{"compound": "TaWN", "space_group": "P31m", "method": "r²SCAN+D3(BJ)-ATM", "formation energy [eV/atom]": -0.6}
{"compound": "PtAgBi2", "space_group": "P-3m1", "method": "r²SCAN-L", "remark": "doubtful: it includes the strain energy of another functional's geometry", "formation energy [eV/atom]": -0.1}
{"compound": "Ag4Cu", "space_group": "I4/m", "method": "vdW-DF-C09", "remark": "doubtful: it includes the strain energy of another functional's geometry", "formation energy [eV/atom]": 0.1}
{"compound": "ScPd2In7", "space_group": "I4/mmm", "method": "DFT (r2SCAN)", "formation energy [eV/atom]": -0.5}
{"compound": "LaYAu4", "space_group": "P4/mmm", "method": "MACE-MPA-0 (machine-learned potential)", "formation energy [eV/atom]": -0.8}
{"compound": "La2TaNbO8", "space_group": "C2", "method": "DFT (PBEsol)", "formation energy [eV/atom]": -3.3}
{"compound": "Ti2Nb2C3N", "space_group": "R-3m", "method": "optB88-vdW", "remark": "doubtful: it includes the strain energy of another functional's geometry", "formation energy [eV/atom]": -1.1}
{"compound": "La2PuB6C3", "space_group": "R-3m", "method": "PET-OMat-S (machine-learned potential)", "remark": "not the ground state", "formation energy [eV/atom]": -0.4}
{"compound": "LaSc2Al2", "space_group": "P4/mbm", "method": "GAM", "remark": "doubtful: it includes the strain energy of another functional's geometry", "formation energy [eV/atom]": -0.2}
{"compound": "Cu2ZnSiS3Te", "space_group": "Cm", "method": "WC", "remark": "doubtful: it includes the strain energy of another functional's geometry", "formation energy [eV/atom]": -0.4}
{"compound": "MgCu2SnTe4", "space_group": "P-42m", "method": "r²SCAN+D3(BJ)", "formation energy [eV/atom]": -0.3}
{"compound": "Cd6Se5Te", "space_group": "P31m", "method": "N12", "remark": "doubtful: it includes the strain energy of another functional's geometry", "formation energy [eV/atom]": -0.5}
{"compound": "YWAs3", "space_group": "P2_1/m", "method": "MS-B86bl", "formation energy [eV/atom]": -0.2}
{"compound": "HfSbSe4", "space_group": "C2/m", "system": "isolated sheet, 1-layer-thick film", "method": "HSE06+D3(BJ)", "remark": "doubtful: it includes the strain energy of another functional's geometry", "formation energy [eV/atom]": -0.7}
{"compound": "WFe2Ni", "space_group": "I-4m2", "method": "optB86b-vdW", "remark": "doubtful: it includes the strain energy of another functional's geometry", "formation energy [eV/atom]": 0.0}
{"compound": "V6CrGa", "space_group": "Pm-3", "method": "hybrid DFT (HSE06)", "formation energy [eV/atom]": 0.0}
{"compound": "BaSrO2", "space_group": "P-6m2", "method": "DFT-LDA", "remark": "doubtful: it includes the strain energy of another functional's geometry", "formation energy [eV/atom]": -2.9}
{"compound": "Hf2RuAu6", "space_group": "C2/m", "method": "BLYP", "remark": "doubtful: it includes the strain energy of another functional's geometry", "formation energy [eV/atom]": -0.3}
{"compound": "Ti3Ga", "space_group": "Pmmn", "method": "DFT (r2SCAN)", "formation energy [eV/atom]": -0.4}
{"compound": "Sc2Fe3RuC2P2", "space_group": "Cm", "method": "PET-OMat-S (machine-learned potential)", "formation energy [eV/atom]": -0.7}
{"compound": "Cs2ZnCl4F", "space_group": "P4/mmm", "method": "TM", "remark": "doubtful: it includes the strain energy of another functional's geometry", "formation energy [eV/atom]": -1.6}
{"compound": "ScAl2Si", "space_group": "I-4m2", "method": "hybrid DFT (HSE06)", "remark": "doubtful: it includes the strain energy of another functional's geometry", "formation energy [eV/atom]": -0.4}
{"compound": "Mn3Cr3Fe5Si5", "space_group": "R3m", "method": "MACE-MPA-0 (machine-learned potential)", "formation energy [eV/atom]": -0.3}
{"compound": "Mg4ZnSn3", "space_group": "P4/mmm", "method": "PET-OMAD-S (machine-learned potential)", "formation energy [eV/atom]": -0.1}